{"formula": "monoclinic HfO2", "sg": "P21/c", "case": "interstitial C, net spin 1 μB at charge +3 and 0 μB at charge +2, in a metastable form at charge +2", "xc": "r²SCAN", "remark": "one charge is never the lowest (negative U); the host also self-traps holes; such energies were too low in their lab check", "vertical absorption energy for exciting a valence band electron to the defect at charge +3 [eV]": 3.39}